Calculated properties

| Crystal | Symmetry | Case | Theory | Remark | Result |
|---|---|---|---|---|---|
| low-density a-InGaZnO4 (ρ = 5.24 g/cm³) | - | O atom (bonded to 2 Ga and 1 Zn; 3.56 Å from the defect) at an O vacancy (charge +2; the missing O was bonded to 2 In, 1 Ga and 1 Zn; nearest metals Zn at 1.9 Å, Ga at 2.0 Å, In at 2.3 Å, In at 3.1 Å and In at 3.6 Å) | r2SCAN | such values missed their lab check; a learned potential made the glass; includes a lasting rearrangement of the glass | quadrupole coupling C_Q of ¹⁷O 5.16 MHz; field-gradient asymmetry η 0.17 |
| Si-terminated tetragonal MoSi2(112) surface with one Si atom at 2.5 Å depth replaced by Mg | - | - | rev-vdW-DF2 | this method missed its lab check on pure metals | substitution energy (Mg taken from solid Mg, Si returned to solid Si) 1.36 eV; segregation energy (from the like site 4.4 Å deep, negative if this site is favored) -0.03 eV |
| Ru | Fm-3m, No. 225 | cobalt replacing ruthenium at the intrinsic stacking fault on the (111) plane | r2SCAN | - | Bader charge of Co (on the site nearest the fault plane) 0.19 e; distance from Co to its nearest atom (on the site nearest the fault plane) 2.602 Å; Bader charge of Co (far from the fault) 0.22 e; distance from Co to its nearest atom (far from the fault) 2.664 Å; relaxation volume (far from the fault) -2.2 Å³ |
| HfO2/SiO2 bilayer on (001)-oriented Si0.75Ge0.25 epitaxially strained to the Si lattice | - | Si atom (bonded to 1 H at 1.49 Å, 1 O at 1.63 Å and 2 Ge at 2.36 Å; 0.4 Å into the Si0.75Ge0.25 from the Si0.75Ge0.25/SiO2 interface at the channel's lower face) in a stack | r2SCAN ΔSCF on HSE06 geometries | atoms' shifts narrowly missed their lab check; one small model of the interface; the alloy is an ordered stand-in; the frozen core made Si's shifts 12% too large in test molecules | core-level Si 2p binding-energy shift (relative to the mean line inside the Si0.75Ge0.25) 1.12 eV |
| gaseous CuCp(N2)⁺ | - | doublet, cation of: (cyclopentadienyl)(dinitrogen)copper | ωB97X-D3(BJ) | a structure keeps a stray imaginary mode | shortest Cu-C distance (center to ligand) 2.245 Å; longest Cu-C distance (center to ligand) 2.268 Å; Cu-N distance (center to ligand) 1.944 Å; Cp-Cu-N angle 178 degrees |
| baddeleyite (ZrO2) | - | complex of a H interstitial defect and substitutional Hf on the Zr site (H(i)–Hf(Zr)), charge -1, C1 symmetry, local vibrational mode: the 3rd highest of 3 | r2SCAN | - | share of the mode's kinetic energy (on the defect's H) 0.78; share of the mode's kinetic energy (on an O 2.17 Å from the defect's H) 0.09; share of the mode's kinetic energy (on an O 2.26 Å from the defect's H) 0.06 |
| rutile-phase TiO2 containing 2 Al in place of Ti and 1 vacant O site per 16 formula units | - | lowest arrangement found, stress-free, space group Fmm2, the ideal rutile cell's axes a ≤ b | r2SCAN+rVV10 | not checked against measurements; functionals disagree on whether it's polar; undoped rutile TiO2 comes out much too soft; includes local shifts around the defects | mean polar displacement of Ti along a 0.033 Å; mean polar displacement of Ti along b 0.033 Å; mean polar displacement of Ti along c 0.000 Å |
| 4H-SiC | P63mc, No. 186 | complex of substitutional B on the C site and substitutional B on the C site (B(C)–B(C)), ground-state structure at each charge state q | HSE06 | it may have changed its form; not checked against measurements | change in formation energy at +2% biaxial strain in the (001) plane (charge +1, Fermi level at the valence band top) -195 meV |
| gas-phase association complex of HfI4 and Si(OOH)(OSiH3)3 preceding formation of Hf(OOSi(OSiH3)3)I3 with loss of HI | - | singlet; second reactant: a molecular model of a hydroperoxide; surface modeled: silica | ωB97X-D3(BJ) | - | Hf-I distance (bond that the reaction breaks) 2.79 Å; Hf-I Mayer bond order (bond that the reaction breaks) 0.96; H-O distance (bond that the reaction breaks) 0.99 Å; H-O Mayer bond order (bond that the reaction breaks) 0.89; Hf-O distance (bond that the reaction forms) 3.34 Å; Hf-O Mayer bond order (bond that the reaction forms) 0.03 |
| 2,2,6,6-tetramethyl-3,5-heptanedione (enol) adsorbed on α-cristobalite SiO2(101) with 4.9 single silanols per nm² | - | molecular adsorption, coverage 0.61 nm⁻² | ωB97M-V//r2SCAN+rVV10 | the same calculation in r2SCAN+rVV10 missed its lab check | adsorption energy (negative if bound) -1.21 eV |
| rutile SnO2 | P42/mnm | N on O's site, charge +1, spin 1, about Cs symmetry, nucleus: N with 3 Sn at 2.14 to 2.43 Å, part of the defect and with the most spin | HSE06 | this charge is never the stable one | net p spin on the atom (in its PAW sphere) 1.091 electrons |
| non-crystalline In–Ga–Zn oxide with [In]:[Ga]:[Zn] = 1:3:2 | - | O atom (neighbours Ga at 1.82 Å (which has 3 O), Ga at 1.87 Å (4 O), Ga at 1.98 Å (4 O); 2.84 Å from the defect) at an O vacancy holding one H (charge +1; as H on metal; the missing O was bonded to 2 Ga and 1 Zn; nearest metals Ga at 2.0 Å, Ga at 2.0 Å, Zn at 2.9 Å, Ga at 3.2 Å and Ga at 3.3 Å) | LAK ΔSCF on r2SCAN geometries | not checked against measurements; a learned potential made the glass; without the cell's charged background, about 0.2 eV higher per unit of positive charge | core-level O 1s binding-energy shift (relative to its element's mean in the defect-free film) 0.66 eV |
| HBr-adsorbed rutile TiO2(110) (surface density 0.9 HBr nm⁻², no preadsorbed species) | - | reaction HBr(g) → HBr(surface, split or whole), A = 1.15 nm² per surface cell | r2SCAN+rVV10 | not checked against measurements; sensitive to the slab's thickness | mean reaction energy (from zero up to this coverage) -1.60 eV |
| non-crystalline In–Ga–Zn oxide with [In]:[Ga]:[Zn] = 1:1:2 | - | O atom (bonded to 1 In, 1 Ga and 1 Zn at 1.86 to 2.19 Å), pristine structure from quench run 4 | r2SCAN with semicore states | such values missed their lab check; a learned potential made the glass; the sign means little, as η is near 1 | quadrupole coupling C_Q of ¹⁷O -3.15 MHz |
| elementary step CH3CH2CH2CH3* + * → CH3CH2CH2CH2* + H* on C54-TiSi2(111) with Si termination | - | - | harmonic transition-state theory on optB88-vdW//rev-vdW-DF2 | the same calculation in rev-vdW-DF2 missed its lab check on barriers | log10 of the forward rate constant in s⁻¹ (200 °C) -3.5; log10 of the forward rate constant in s⁻¹ (300 °C) -0.9; log10 of the forward rate constant in s⁻¹ (400 °C) 0.9; log10 of the backward rate constant in s⁻¹ (300 °C, per site at unit coverages) 1.8; log10 of the reaction probability per collision from the gas (300 °C) -12.5 |
| amorphous indium-zinc oxide (2:1 In:Zn) | - | O atom (bonded to 4 In; 2.60 Å from the defect) at an O vacancy (charge +2; the missing O was bonded to 3 In and 1 Zn; nearest metals Zn at 1.9 Å, In at 2.3 Å, In at 2.6 Å, In at 2.7 Å and In at 3.2 Å) | r2SCAN | such values missed their lab check; a learned potential made the glass | quadrupole coupling C_Q of ¹⁷O 4.23 MHz; field-gradient asymmetry η 0.40 |
| HF-mediated Si–N bond breaking with H3O⁺ participation in the Si(NHSiH3)F2-NHSiH3 cluster model of SiN_x in aqueous media | - | with 3 extra water molecules treated explicitly, 1 mol L⁻¹ preassembled etchant, via an associative pathway | LC-ωPBE-D3(BJ)/SMD//B3LYP-D4 | this method missed its lab check; ωB97M-V's Si-N barriers are far below those from measured etch rates | Gibbs energy barrier at 25 °C (largest rise from the reactants or any minimum reached first) 54.7 kJ/mol; log10 of the Eyring rate per bond in s⁻¹ (25 °C, 1 mol/L of preassociated etchant) 3.2 |
| amorphous In-Ga oxide (In:Ga = 1:5) | - | O atom (bonded to 3 Ga at 1.87 to 1.98 Å) (the higher in coupling of 2 such), defect-free, quenched sample 1 | LAK on r2SCAN geometries | such values missed their lab check; a learned potential made the glass | quadrupole coupling C_Q of ¹⁷O 6.77 MHz |
| the gas-phase ion-pair formation e⁻ + InH2(OSiMe3) → InH(OSiMe3)⁺ + H⁻ + e⁻ | - | - | B2GP-PLYP-D3(BJ)//ωB97X-D3(BJ) | not checked against measurements | thermochemical threshold energy at 0 K 9.07 eV |
| clean surface of amorphous HfO2 | - | etch step *OH + *OH → *O + H2O(g) (H2O forming from OH and a neighbouring OH; once the site has reacted with 2 HBr), A = 1.19 nm² per surface cell | r2SCAN+rVV10 | not checked against measurements; one patch of a glass that a learned potential made; the initial surface may have a lower form | activation barrier 1.31 eV; reverse barrier (from the adsorbed products) 0.73 eV; overall barrier (largest rise from any state to a later one, desorption included) 1.77 eV |
| gas-phase reaction CFCOH → CFCO + H | - | - | a collision-limit estimate on CCSD(T)//PBE0-D3(BJ) with Lindemann falloff | not checked against measurements | log10 of an upper bound on the rate constant in s⁻¹ (300 °C, in 100 Pa of N2) -11.5 |
| wurtzite-phase Ga0.67Sc0.33N (0001) layer between two grounded N-terminated TaN (111) contacts | - | single-domain film of 8 cation layers, zigzag-chain ordering of the minority cation, abrupt interfaces, rocksalt TaN coherently strained to the film | r2SCAN+rVV10 | the same calculation in HSE06 missed its lab check; the electrode is strained by up to 6.5%; an electrode reconstructed | electron barrier (interface that the polarization points away from) 1.51 eV; electron barrier (interface that the polarization points toward) 1.19 eV; hole barrier (interface that the polarization points away from) 1.95 eV; hole barrier (interface that the polarization points toward) 2.27 eV |
| clean (110) surface of molybdenum | - | reaction [CH2O]* + Mo(NtBu)2(NMe2)2 → NMe2* + [CH2O]Mo(NtBu)2(NMe2)* (Mo(NtBu)2(NMe2)2 = bis(tert-butylimido)bis(dimethylamido)molybdenum) at a full inhibitor layer of trimethoxy(propyl)silane (bound by Si(nPr)(OMe)3 → SiC5H13O2* + CH2O* + ½ H2; 2.0 per nm²), less one molecule per cell,, slab cell with a surface area of 1.54 nm² | r2SCAN+rVV10 | - | Bader charge of the reacting O atom at the transition state -1.18 e; Bader charge of the reacting N atom at the transition state -1.20 e |
| amorphous Si3N4 with surface densities of 4.3 NH2 and 4.3 NH per nm² | - | reaction N-H* + HfCp(OMe)3 → N-Hf(C5H5)(OMe)2* + MeOH (HfCp(OMe)3 = (cyclopentadienyl)trimethoxohafnium) at a full inhibitor layer of acetic acid (bound by AcOH + NH2* → C2H3O2* + NH3; 4.3 per nm²), less one molecule per cell,, at a gas pressure of 10 Pa, in a 1.16 nm² simulation cell | transition-state theory on ωB97M-V//r2SCAN+rVV10 | not checked against measurements; its edge-sharing tetrahedra may be unusually reactive; one patch of a glass that a learned potential made; the slab has a lower form; with estimated vibrations | log10 of the net rate per site in s⁻¹, ignoring competing reactions (150 °C) -3.9; log10 of the net rate per site in s⁻¹, ignoring competing reactions (250 °C) -4.4; log10 of the net rate per site in s⁻¹, ignoring competing reactions (350 °C) -4.8 |
| amorphous indium-gallium oxide (3:1 In:Ga) | - | O atom (bonded to 2 In and 1 Ga; 2.70 Å from the defect) at an O vacancy (charge 0; the missing O was bonded to 2 In and 2 Ga; nearest metals Ga at 1.8 Å, In at 1.9 Å, Ga at 2.2 Å, In at 2.7 Å and Ga at 3.3 Å) | LAK on r2SCAN geometries | such values missed their lab check; a learned potential made the glass; it may ionize in a larger cell | quadrupole coupling C_Q of ¹⁷O 3.98 MHz |
| Ti_4 cluster supported on a MoS2 monolayer | - | most stable cluster geometry obtained, surface reaction not included | PBEsol | the same calculation in r2SCAN+rVV10 missed its lab check; rests on an intact structure that is metastable against reacting with the surface | binding energy per atom against isolated adatoms (positive if bound) 1.36 eV; energy to detach one atom as an isolated adatom 0.90 eV; energy per atom relative to the bulk metal 1.43 eV; binding energy per atom against free atoms (positive if bound) 4.40 eV; energy to split into adsorbed clusters of 2 and 2 atoms 2.56 eV |
| [Cu(C2H4NO2)2(H2O)](aq) | - | square pyramidal, doublet, ligand bound by 2 amine N and 2 carboxyl O; ligand, in any protonation state: glycinate | B3LYP-D4/C-PCM with no outer waters | - | highest harmonic wavenumber 3844 cm-1 |
| gas-phase dissociative ionization e⁻ + TeHPh → TePh + H⁺ + 2 e⁻ | - | - | CCSD(T)//ωB97X-D3(BJ) | not checked against measurements | thermochemical threshold energy at 0 K 16.25 eV |
| gas-phase reaction Ag(C5Me5) → Ag + C5Me5 | - | - | a collision-limit estimate on PBE0-D3(BJ) | not checked against measurements | log10 of an upper bound on the high-pressure rate constant in s⁻¹ (200 °C) 5.9; log10 of an upper bound on the high-pressure rate constant in s⁻¹ (300 °C) 7.9; log10 of an upper bound on the high-pressure rate constant in s⁻¹ (400 °C) 9.2 |
| a-Al2O3 with a surface OH coverage of 7.2 per nm² | - | diethyl disulfide adsorbed, slab cell with a surface area of 1.11 nm² | transition-state theory on optB88-vdW//r2SCAN+rVV10 | not checked against measurements; one patch of a glass that a learned potential made; the slab has a lower form | Arrhenius activation energy of molecular desorption (250 °C) 1.14 eV; log10 of the rate constant of molecular desorption in s⁻¹ (150 °C) 3.7; log10 of the rate constant of molecular desorption in s⁻¹ (250 °C) 6.3; log10 of the rate constant of molecular desorption in s⁻¹ (350 °C) 8.0; log10 of the rate constant of molecular desorption in s⁻¹ (450 °C) 9.3 |
| bixbyite In2O3 | Ia-3 | C on O's site next to a vacancy of O, in its lowest form at each charge | r2SCAN | not checked against measurements | lowest principal value of the elastic dipole (positive if it expands the crystal) (charge 0) 5.8 eV; middle principal value of the elastic dipole (positive if it expands the crystal) (charge 0) 9.8 eV; highest principal value of the elastic dipole (positive if it expands the crystal) (charge 0) 11.5 eV |
| thermal ALD of CoSi2 on Si-terminated CoSi2(111) from Co(CH2CHCH2)(CO)3, then Si2H6 | - | doses: 10 Pa for 2 s then 100 Pa for 10 s, with 5 s purges | a mean-field microkinetic model on rev-vdW-DF2 (worse than guessing on published processes) | this model missed its lab check; growth from the precursor alone may be false; the model has no sink for the precursor's carbon, so any that stays limits growth; self-limited growth, with solid SiC favoured | net Co growth per cycle (100 °C) 1.1 atoms/nm²; net Si growth per cycle (100 °C) 2.1 atoms/nm² |